Simulation summary

1. CuAl2 (I4/mcm), free-standing 1.84 nm thick (110) film, 17 atomic layers, both faces Al-terminated and cut 1.35 Å above the next Al layer, with 4.9 H atoms/nm² adsorbed in an ordered layer on the top face: DFT (r2SCAN) (remark: not checked against measurements) surface binding energy per adsorbed H atom with respect to ½ H2 (negative if favourable, not ZPE-corrected) -0.36 eV
2. H interstitial in amorphous In-Ga-Zn-O (In:Ga:Zn = 10:1:1), charge -1, as a hydroxyl whose O is bonded to Zn at 2.16 Å, In at 2.31 Å, In at 2.34 Å, with the next O 2.09 Å from H: DFT (r2SCAN) (remark: a learned potential made the glass; this method's wavenumbers just missed their lab check) O-H stretching vibration wavenumber without anharmonic correction 3488 cm^-1, O-H bond length 0.980 Å, Bader charge of H 0.58 e
3. gas-phase reaction GaEt → GaH + C2H4: transition-state theory on ωB97M-V//PBE0-D3(BJ) (remark: not checked against measurements; the saddle lies below the separated products) lg(k∞/s⁻¹) at T = 200 °C 1.4, lg(k∞/s⁻¹) at T = 300 °C 3.4, lg(k∞/s⁻¹) at T = 400 °C 4.9
4. zb-GaN:La with La on 8.33% of cation sites, stress-free, one quasi-random Ga44La4N48 cell: DFT (r2SCAN) (remark: not checked against measurements) unit-cell dimension a 4.586 Å